Crystal & Space group & System & Theory & Remark & Result \\
\hline
Mg2STe & I-42d & at 1 GPa & vdW-DF-C09 & - & volume per atom 27.5 Å³ per atom \\
As3 B1 Ga3 N1 & No. 25 & - & r²SCAN+SOC & - & volume per atom 17.2 Å³ per atom \\
Zn4O3S & I-42m & at 4 GPa & r²SCAN & - & lowest zone-center optical phonon frequency (negative if imaginary) 110.6 cm^-1; average high-frequency dielectric constant 4.861; long-wavelength refractive index n$_∞$ averaged over polarisation directions 2.205 \\
SrCo2As2 & I4/mmm & - & PBEsol+SOC & - & total magnetic moment per atom 0.22 μB per atom \\
Cs2NaLuI6 & Fm-3m & - & RS-DDH & - & computed E$_{gap}$ 5.41 eV \\
As1 P1 Rh3 & No. 24 & - & SCAN & - & electronic density of states near the Fermi level (within about 0.4 eV) 0.503 states/eV per atom \\
Ba3 In2 O6 & No. 139 & +1% biaxial strain in the (110) plane & HSE06 & - & computed min. direct gap 2.803 eV \\
Mg1 O4 Sc2 & No. 63 & - & PBEsol & - & total (electronic + ionic) dielectric constant 64.1 \\
Ti3GeN4O2 & P1 & - & r²SCAN & doubtful & average electron effective mass 2.47 mₑ \\
ordered Nb$_2$Si$_{0.5}$Ge$_{0.5}$C & No. 187 & - & LDA & - & electronic density of states near the Fermi level (within about 0.2 eV) 0.371 states/eV per atom \\
ordered In$_{0.5}$Ga$_{0.5}$As$_{0.5}$P$_{0.5}$ & No. 24 & - & HSE06 & - & computed E$_{gap}$ 1.34 eV \\
ordered Mg$_{0.4}$Cd$_{0.2}$Zn$_{0.4}$Se & No. 160 & - & PBEsol & - & volume per atom 25.0 Å³ per atom \\
ZnSbAs & P3m1 & - & optB86b-vdW & - & electronic density of states near the Fermi level (within about 0.2 eV) 0.384 states/eV per atom; ⟨v$_F$⟩ 9.057 10⁵ m/s \\
Mo1 Ni1 Ti2 & No. 225 & - & r²SCAN & - & enthalpy of formation -0.28 eV atom⁻¹ \\
Mo1 Nb4 Ta1 & No. 65 & - & PBEsol & - & electronic density of states near the Fermi level (within about 0.4 eV) 1.178 states/eV per atom; polycrystalline shear modulus in the Voigt-Reuss-Hill approximation 36.41 GPa; modulus of elasticity (Hill average) 103.0 GPa; highest Γ-point phonon frequency of the simulation cell 236.0 cm^-1; formation energy referenced to the Cmmm phases of Nb$_5$Mo and Ta$_5$Mo -8.647 meV atom⁻¹; VRH Poisson's ratio 0.414 \\
Cd2 S2 Se1 Zn1 & No. 1 & - & HSE06 & - & lowest zone-center optical phonon frequency (negative if imaginary) 23.19 cm^-1 \\
LaLuY2O6 & Pm & +1% uniaxial strain along [100], other dimensions held & PBEsol & - & total (electronic + ionic) dielectric constant 21.5 \\
Cu1 La1 Y4 & No. 123 & - & PBEsol & - & in-plane ρλ product 10.40 10⁻¹⁶ Ω m²; ρλ along the c-axis 23.23 10⁻¹⁶ Ω m²; VRH Poisson's ratio 0.289; longitudinal wave velocity of the polycrystalline aggregate 3.685 km/s; aggregate shear-wave velocity V$_S$ 2.008 km/s; Debye temperature Θ$_D$ from the average sound velocity 219.8 K \\
S1 Se5 Sn1 Zr2 & No. 156 & - & rVV10 & - & computed E$_{gap}$ 0.32 eV \\
Mn1 Pt4 Ti2 V1 & No. 65 & - & SevenNet-l3i5 (machine-learned potential) & without LO-TO splitting & ω$_{max}$(Γ) 224 cm^-1 \\
Bi1 Ca3 I2 Mg1 P1 & No. 6 & - & TM & - & average electron effective mass 0.43 mₑ \\
CuAg2Ni3O6 & C2/m & - & PBEsol & - & electronic density of states near the Fermi level (within about 0.4 eV) 0.471 states/eV per atom; spin polarization near the Fermi level 39.63 %; highest Γ-point phonon frequency of the simulation cell 533.7 cm^-1; maximum local spin moment 0.874 μ_B \\
WMo3SSe7 & P3m1 & at 4.5 GPa & rVV10 & - & lowest zone-center optical phonon frequency (negative if imaginary) 23.90 cm^-1 \\
Ge1 Nb5 & No. 65 & - & r²SCAN & - & electronic density of states near the Fermi level (within about 0.2 eV) 0.757 states/eV per atom; orientationally averaged unscreened plasma frequency 3.706 eV; directionally averaged resistivity–mean free path product 14.38 10⁻¹⁶ Ω m² \\